DFT results

[HSE06 on r2SCAN geometries] In-Ga-Zn oxide (amorphous, 5:1:6 metal atomic ratio), O atom (bonded to 1 Ga and 3 Zn at 1.91 to 2.05 Å), melt-quench model no. 7, without defects (remark: such values missed their lab check; a learned potential made the glass): NQCC C_Q for ¹⁷O = 2.63 MHz
[r2SCAN meta-GGA] w-AlN, C_N-V_Al, total magnetic moment 0 μB for q = 0 and 1 μB for q = -1, metastable configuration at q = -1 (remark: it has rearranged away from the named sites; one charge is never the lowest (negative U); the same atoms are lower as another defect; such energies were too low in their lab check): vertical emission energy for radiative electron capture at charge state 0 = 0.60 eV, vertical optical ionization energy, electron to the conduction band, initial charge state -1 = 2.38 eV, vertical photoluminescence energy for hole capture at charge -1 = 2.53 eV, optical ionization energy (vertical) for hole detrapping from charge 0 = 4.31 eV
[rev-vdW-DF2] Hacac adsorbed on Co/Si-terminated CoSi2(110), Hacac: acetylacetone (enol) (remark: this method missed its lab check on binding energies): Gibbs adsorption energy within the harmonic approximation at 200 °C and 10 Pa = -0.03 eV, Gibbs adsorption energy within the harmonic approximation at 300 °C and 10 Pa = 0.31 eV, Gibbs adsorption energy within the harmonic approximation at 400 °C and 10 Pa = 0.63 eV
[RPBE ΔSCF on r2SCAN+rVV10 geometries] bare C54-TiSi2(001), surface Si atom (bonded to 4 Ti and 3 Si, and to Zn of the adsorbate; level with the adsorbate-free surface's top heavy atom; one of 2 alike) beside intact adsorbed ZnMe2, coverage 0.64 per nm² (remark: its lab check passed, but had no case like this; the thin slab distorts; the surface is metastable, as it has a lower form): Si 2p3/2 binding energy (referenced to the Fermi level, calibrated to one measured line) = 99.06 eV, ΔBE(Si 2p3/2) vs. the substrate peak = -0.02 eV
[r2SCAN meta-GGA] wurtzite GaN, Li_Ga-Sn_Ga, charge -1, Cs symmetry, local vibrational mode: the 6th highest of 9, mainly a stretch of N-Li, in a phonon gap: normalized kinetic energy distribution (KED) weight in the mode for a neighboring N atom 2.03 Å away from the defect's Li = 0.49, kinetic energy distribution (KED) fraction for the Li atom in the defect = 0.21, fractional contribution to the mode's kinetic energy from the larger contributor of 2 nitrogen atoms 2.00 Å from the defect's lithium = 0.04, mode kinetic energy fraction on N at 2.00 Å from the defect Li atom (lower value of 2 such neighbors) = 0.04, normalized kinetic energy distribution (KED) weight in the mode for a neighboring N atom 2.04 Å away from the defect's Li = 0.04, fraction of the mode's kinetic energy on a nearby Ga atom (larger contribution of 2 such atoms) = 0.02
[rev-vdW-DF2] bare wurtzite ZnO(10-10), ordered monolayer of the amine C18H39N (R-NH2 → RNH2*, R = octadecyl), 4.47 molecules per nm², 3 per cell: number of gauche defects in the tails = 0 per cell, avg. no. of bonds to substrate = 1 per molecule, mean bond length between adsorbate N and surface Zn = 2.11 angstrom
[DFT-LDA] wurtzite-type Al0.75Sc0.25N doped with hafnium on 2.08% of the cation sites and carbon on 2.08% of the anion sites, fully relaxed, one Al35Sc12HfCN47 SQS, lowest unconstrained polarization switching pathway found for 48 f.u. (remark: not checked against measurements): polarisation switching barrier = 66.5 meV per formula unit
[r2SCAN meta-GGA] cubic Ag [Fm-3m, No. 225], Sb diffusion by exchange with a vacancy, occupying the Ag lattice site, associated with a missing Ag atom: Q_Bader(Sb), lowest-energy state = 0.04 e, magnetic moment of the antimony atom in the minimum-energy configuration = 0 μ_B, defect-induced volume change upon relaxation, lowest-energy state = 1.7 Å3, minimum Sb-Ag distance in the ground state = 2.89 angstrom